{"formula": "second transition state in the aqueous cleavage of the Si-Si bond of SiH2-Si on an edge of a ten-atom cage cut from silicon and capped with H, as on a (100) face (a cluster model of silicon) by OH⁻", "case": "3 further explicit waters, etchant at 1 mol/L, associative path; at this point: Si-Si breaks", "xc": "ωB97M-V/SMD//B3LYP-D4", "Wiberg bond order (WBO) of the silicon–silicon bond to the leaving group": 0.71, "IAO charge on the central Si atom [e]": 0.62, "IAO-derived partial atomic charge on the Si being displaced [e]": -0.13}